Calculated properties

MgScCu$_4$ (No. 216), +2% [111] uniaxial strain, lateral dimensions fixed by SevenNet-l3i5 (machine-learned potential) => lowest ω$_{opt}$(Γ) (< 0 if imaginary) 87.85 cm^-1